Task: estimate the GGA-PBEsol result for a neutral Pt-on-Fe antisite in Fe3PtNi4 (R-3m) (32-atom cell, from the pure elements).
Answer: E_f -0.26 eV

Q: What does optB88-vdW give for the (11-20) surface of CoPtNiSi3 (R3m) (7.4 Å film)?
A: The calculated band gap E_g is 0.00 eV.

Q: What does HSE give for a (001)-oriented surface of erbium manganite (ErMnO₃) (Pnma, no. 62) (t_film = 5.2 Å)?
A: The maximum local spin moment is 3.675 Bohr magnetons.

Task: estimate the TM result for a neutral vacant copper site (8-fold site) in MgCu₅ intermetallic (P6/mmm, no. 191) (36-atom cell, Cu-rich growth conditions) (remark: doubtful: it includes the strain energy of another functional's geometry).
Answer: E_f 1.13 eV